Calculated properties

| formula | space group | system | functional | remark | surface energy [J/m2] | measured |
|---|---|---|---|---|---|---|
| ZrN | P6<sub>3</sub>/mmc | (10-10)-oriented surface, thickness t = 11.0 Å | rev-vdW-DF2 | doubtful: it includes the strain energy of another functional's geometry | 1.86 | - |
| Ga2AlAs2Sb | Cm | (010) surface, 6.3 Å film | PBE | - | 0.58 | - |
| β-Si3N4 | P63/m | (0001) surface, 5.8 Å film | rVV10 | doubtful: it includes the strain energy of another functional's geometry | 2.84 | Si3N4 (phase not stated): mean surface energy = 1.8 J/m² (powder, clean, not oxidised) |
| Pb<sub>4</sub>SnSeTe<sub>4</sub> | R3m | (11-20)-oriented surface, thickness t = 9.1 Å | SCAN | doubtful: it includes the strain energy of another functional's geometry | 0.24 | - |
| hexagonal NbSi<sub>2</sub> | - | (0001)-oriented surface, thickness t = 13.1 Å | PET-OMAD-S (machine-learned potential) | - | 2.13 | - |
| MoGe | P6/mmm | (10-10) surface, 10.9 Å film | revPBE | doubtful: it includes the strain energy of another functional's geometry | 1.55 | - |
| ordered Mg<sub>0.5</sub>Zn<sub>0.5</sub>Te | P3m1 | (11-20)-oriented surface, thickness t = 4.4 Å | r2SCAN | - | 0.27 | - |
| Mn<sub>2</sub>NiAg | P4/mmm | (110)-oriented surface, thickness t = 6.1 Å | MACE-MPA-0 (machine-learned potential) | - | 1.36 | - |
| CoNiSi | F-43m | (110) surface, 3.8 Å film | MACE-MPA-0 (machine-learned potential) | - | 1.42 | - |
| Pt<sub>5</sub>NiSi<sub>3</sub> | Amm2 | (010)-oriented surface, thickness t = 5.6 Å | PBEsol | - | 1.87 | - |
| GdYN<sub>2</sub> | P4/mmm | (110)-oriented surface, thickness t = 9.8 Å | PET-OMat-S (machine-learned potential) | - | 0.90 | - |
| Ca<sub>2</sub>PtZn | Amm2 | (010)-oriented surface, thickness t = 4.2 Å | PET-OMat-S (machine-learned potential) | - | 0.58 | - |